Computed values

We ran DFT-r2SCAN on the (001) Re₂GaAlSi₂ surface in Pmma and found that its vacuum work function is 3.57 eV.